[HSE06] Cd2UF8 (space group I-42m): theoretical E_g = 3.31 eV
[r2SCAN] LaNiSn (space group No. 189): heat of formation = -0.64 eV/atom
[r2SCAN] Ti₂Nb₃Sn₂ (space group No. 12): 3d-projected electron count per Ti site in the occupied bands = 2.9, Ti 3d-band center vs. E_F (occupied states) = -1.34 eV, 4d-projected electron count per Nb site in the occupied bands = 4.3, Nb 4d-band center vs. E_F (occupied states) = -1.87 eV, 5s-projected electron count per Sn site in the occupied bands = 1.3, Sn 5s-band center vs. E_F (occupied states) = -8.21 eV
[r2SCAN+rVV10] Li2PdI6 (space group P-31m): EFG V_zz (Li) = 0.005 ×10²¹ V/m², η of the EFG at Li = 0.00, magnitude of C_Q(Li) = 0.0050 MHz, highest zero-field quadrupole resonance frequency of the Li nuclei = 0.0025 MHz, EFG V_zz (I) = 76.6 ×10²¹ V/m², η of the EFG at I = 0.12
[r2SCAN+U shifted to the HSE06 gap] Li₃Mg₂MoO₆ (space group No. 12): refractive index at 589 nm at 29° to the c axis = 2.02, refractive index n along [010] at λ = 589 nm = 2.31, n(589 nm) at 10° from the a axis = 2.36
[r2SCAN] Y₂NS (space group No. 194): EFG V_zz (Y) = -0.40 ×10²¹ V/m², η of the EFG at Y = 0.00, EFG V_zz (N) = 0.25 ×10²¹ V/m², η of the EFG at N = 0.00, magnitude of C_Q(N) = 0.126 MHz, highest zero-field quadrupole resonance frequency of the N nuclei = 0.095 MHz
[r2SCAN] Li₄GdBiO₆ (space group No. 5): average electron effective mass = 0.61 m_0
[r2SCAN] AgIn₂F₇ (space group No. 166): rigidity modulus = 23.0 GPa, modulus of elasticity = 63.6 GPa, Poisson's ratio ν = 0.39, density = 5.88 g/cm³, K = 92.2 GPa, A_U = 2.0
[r2SCAN+rVV10] C12H24INaO6 (space group R-3): rigidity modulus = 8.9 GPa, modulus of elasticity = 22.6 GPa, Poisson's ratio ν = 0.27, density = 1.72 g/cm³, K = 15.9 GPa, A_U = 0.30
[r2SCAN] Ba₂CaAg₃Sn₄ (space group No. 115) (remark: metallic, and in good metals electrons carry most of the heat): bulk modulus divided by modulus of rigidity = 3.05, longitudinal speed of sound = 3.22 km s⁻¹, transverse elastic wave velocity v_t = 1.54 km s⁻¹, average acoustic velocity = 1.73 km s⁻¹, Debye temperature θ_D = 168 K, minimum lattice thermal conductivity κ_min = 0.37 W/mK
[r2SCAN] Sc₅Nb (space group No. 65): optical absorption per unit volume of a small spherical particle in water between 400 and 700 nm = 20 μm²/μm³, optical absorption per unit volume of a small spherical particle in water between 700 and 1350 nm = 5.3 μm²/μm³
[HSE06] C₈H₈N₄O₂ (space group No. 2): theoretical E_g = 3.79 eV
[r2SCAN] Mg₂Rh₅SnSi₂ (space group No. 127): Rh-4d N(E_F) per eV per Rh atom = 0.27, Sn-5s N(E_F) per eV per Sn atom = 0.033, Sn-5p N(E_F) per eV per Sn atom = 0.25, Si-3p N(E_F) per eV per Si atom = 0.13
[r2SCAN] LaCu₃Ga₂ (space group No. 65): magnitude of C_Q(Ga) = 15.2 MHz, highest zero-field quadrupole resonance frequency of the Ga nuclei = 7.64 MHz
[r2SCAN+U] SrMg₂NiF₈ (space group No. 65): heat of formation = -3.47 eV/atom
[r2SCAN] La₂Cu₂Al (space group No. 127): CIE 1976 lightness = 78, a* value = -1, color parameter b* = -1, colour coordinate C* (CIELAB) = 1
[r2SCAN] LaCo6Zn6 (space group Immm): rigidity modulus = 46.8 GPa, modulus of elasticity = 124 GPa, Poisson's ratio ν = 0.32, density = 8.08 g/cm³, K = 116 GPa, A_U = 2.0
[r2SCAN+rVV10] KSnVSe₄ (space group No. 6): heat of formation = -0.90 eV/atom
[r2SCAN+rVV10] C₁₀H₁₆N₆S (space group No. 2): effective electron mass at 20° to the [1−10] direction = 8.7 m_0, electron eff. mass (22° off the (100) normal) = 10 m_0
[r2SCAN+SOC] RbTl₂YCl₆ (space group No. 146): spin splitting of the valence band = 0.00 meV, conduction band spin-splitting energy = 170 meV, spin-splitting parameter α of the conduction band = 0.72 eV Å
[r2SCAN shifted to the HSE06 gap] BaAgF5 (space group P-1): 589 nm refractive index along an indicatrix axis inclined at 41° to b = 1.54, 589 nm refractive index along an indicatrix axis inclined at 49° to b = 1.88, refractive index at 589 nm at 22° to the c axis = 1.93
[r2SCAN] SrFe₂AsN (space group No. 63): elastic stiffness C11 = 162 GPa, elastic stiffness C12 = 48.7 GPa, elastic stiffness C13 = 71.5 GPa, elastic stiffness C22 = 230 GPa, elastic stiffness C23 = 40.4 GPa, elastic stiffness C33 = 161 GPa
[r2SCAN+rVV10] Ca₂LaBi₅ (space group No. 139): elastic stiffness C11 = 65.1 GPa, elastic stiffness C12 = 49.0 GPa, elastic stiffness C13 = 37.2 GPa, elastic stiffness C33 = 81.9 GPa, elastic stiffness C44 = 15.0 GPa, elastic stiffness C66 = 21.9 GPa
[r2SCAN shifted to the HSE06 gap] CsSb₂O₄(PO₄) (space group No. 12): direct absorption edge (α = 1 μm⁻¹) = 4.89 eV, theoretical absorption threshold measured from the band-gap energy = 0.75 eV, direct absorption edge (α = 10 μm⁻¹) = 5.59 eV, direct optical absorption coefficient α at λ = 589 nm = 0.00 per μm, photovoltaic efficiency limit of a 0.5 μm film from direct optical transitions = 0.0 %